r2SCAN+rVV10 run on bare α-Al2O3(0001), surface O atom (bonded to 3 Al, and to Si of the adsorbate; 0.1 Å above the adsorbate-free surface's top heavy atom; one of 3 alike) beside reacted Si2Cl6 (split into Cl5Si2 (on Al and O) and Cl (on Al)), coverage 0.73 per nm² (remark: other products may be lower) finished: shortest O–Al bond length = 1.85 angstrom, longest O–Al bond length = 2.25 angstrom, distance from surface O to the bonded Si atom of the adsorbate = 1.75 angstrom